DFT results

- clean Pt(111) surface, surface Pt atom (bonded to 9 Pt, and to Ga of the adsorbate; level with the adsorbate-free surface's top heavy atom; one of 3 alike) beside the adsorbed product of the step GaMe3 → GaMe2* + Me*, coverage 0.94 per nm²: r2SCAN on r2SCAN+rVV10 geometries (remark: the program warned about the relaxation's electronic state; the product may have lower forms) Pt Bader charge (ground state) -0.14 e, Bader charge on Pt in the core-hole state, including the charge of the hole -0.06 e